DFT results

crystal  system  theory  remark  a-axis length [Å]  b lattice parameter [Å]  c [Å]
HfO<sub>2</sub> (polar orthorhombic, No. 29) doped with Y and V on 3.12% and 3.12% of the cation sites respectively  zero stress, one Hf<sub>30</sub>YVO<sub>64</sub> special quasirandom structure (SQS)  HSE06  not checked against measurements  5.277  5.035  5.069
HfO<sub>2</sub> (polar orthorhombic, No. 29) doped with Ca and Mo on 3.12% and 3.12% of the cation sites respectively  zero stress, one Hf<sub>30</sub>CaMoO<sub>64</sub> special quasirandom structure (SQS)  HSE06  not checked against measurements  5.259  5.039  5.070